According to r²SCAN+rVV10, NpSn2S4 (Cmmm) has an average volume of neptunium atoms by Bader partitioning of 19.2 Å^3, an average volume of tin atoms by Bader partitioning of 22.5 Å^3 and an average volume of sulfur atoms by Bader partitioning of 30.5 Å^3.

At the r²SCAN+rVV10 level, AgBa6N3 (P21/m) shows an average volume of silver atoms by Bader partitioning of 43.5 Å^3, an average volume of barium atoms by Bader partitioning of 35.6 Å^3 and an average volume of nitrogen atoms by Bader partitioning of 20.5 Å^3.

At the r²SCAN level, Pt3Rh (Pm-3m) shows an average volume of rhodium atoms by Bader partitioning of 13.4 Å^3 and an average volume of platinum atoms by Bader partitioning of 15.5 Å^3.

According to r²SCAN+rVV10, CH6ClN2NaO2 (Pmn21) has an average volume of sodium atoms by Bader partitioning of 8.5 Å^3, an average volume of carbon atoms by Bader partitioning of 4.2 Å^3, an average volume of oxygen atoms by Bader partitioning of 18.6 Å^3, an average volume of nitrogen atoms by Bader partitioning of 17.9 Å^3, an average volume of hydrogen atoms by Bader partitioning of 2.9 Å^3 and an average volume of chlorine atoms by Bader partitioning of 34.4 Å^3.

At the r²SCAN+rVV10 level, Re2BeO8 (P-3m1) shows an average volume of beryllium atoms by Bader partitioning of 1.4 Å^3, an average volume of rhenium atoms by Bader partitioning of 11.2 Å^3 and an average volume of oxygen atoms by Bader partitioning of 15.4 Å^3.

According to r²SCAN+U+rVV10, CdCu2Cs3Br9 (P-3m1) has an average volume of cesium atoms by Bader partitioning of 35.1 Å^3, an average volume of copper atoms by Bader partitioning of 12.0 Å^3, an average volume of cadmium atoms by Bader partitioning of 16.6 Å^3 and an average volume of bromine atoms by Bader partitioning of 32.7 Å^3.

According to r²SCAN, LaNiCuAl2 (P4/nmm) has an average volume of lanthanum atoms by Bader partitioning of 21.7 Å^3, an average volume of nickel atoms by Bader partitioning of 25.0 Å^3, an average volume of copper atoms by Bader partitioning of 20.7 Å^3 and an average volume of aluminum atoms by Bader partitioning of 11.7 Å^3.

According to r²SCAN, IrNi3Mg2 (P63/mmc) has an average volume of magnesium atoms by Bader partitioning of 5.5 Å^3, an average volume of nickel atoms by Bader partitioning of 15.1 Å^3 and an average volume of iridium atoms by Bader partitioning of 24.8 Å^3.

At the r²SCAN+rVV10 level, AuKRbSb (Ama2) shows an average volume of rubidium atoms by Bader partitioning of 30.1 Å^3, an average volume of potassium atoms by Bader partitioning of 24.4 Å^3, an average volume of gold atoms by Bader partitioning of 36.7 Å^3 and an average volume of antimony atoms by Bader partitioning of 48.0 Å^3.

At the r²SCAN level, Ga2In2Pt4Ba3 (P-3m1) shows an average volume of barium atoms by Bader partitioning of 27.2 Å^3, an average volume of platinum atoms by Bader partitioning of 32.1 Å^3, an average volume of indium atoms by Bader partitioning of 21.5 Å^3 and an average volume of gallium atoms by Bader partitioning of 21.0 Å^3.

At the r²SCAN+U level, FeLi6Cl8 (I4/mmm) shows an average volume of lithium atoms by Bader partitioning of 3.6 Å^3, an average volume of iron atoms by Bader partitioning of 10.7 Å^3 and an average volume of chlorine atoms by Bader partitioning of 29.6 Å^3.

According to r²SCAN+rVV10, Cd5Te4S (R3m) has an average volume of cadmium atoms by Bader partitioning of 23.8 Å^3, an average volume of tellurium atoms by Bader partitioning of 43.4 Å^3 and an average volume of sulfur atoms by Bader partitioning of 33.1 Å^3.

According to r²SCAN, Ga3Co (P42/mnm) has an average volume of cobalt atoms by Bader partitioning of 12.9 Å^3 and an average volume of gallium atoms by Bader partitioning of 16.1 Å^3.

At the r²SCAN level, Pt3RuSc4 (P4/mmm) shows an average volume of scandium atoms by Bader partitioning of 10.0 Å^3, an average volume of ruthenium atoms by Bader partitioning of 23.3 Å^3 and an average volume of platinum atoms by Bader partitioning of 25.0 Å^3.

At the r²SCAN level, Ru2ZrHf (P4/mmm) shows an average volume of hafnium atoms by Bader partitioning of 13.1 Å^3, an average volume of zirconium atoms by Bader partitioning of 12.8 Å^3 and an average volume of ruthenium atoms by Bader partitioning of 21.2 Å^3.

According to r²SCAN, Fe2Si (P-62m) has an average volume of iron atoms by Bader partitioning of 11.0 Å^3 and an average volume of silicon atoms by Bader partitioning of 12.5 Å^3.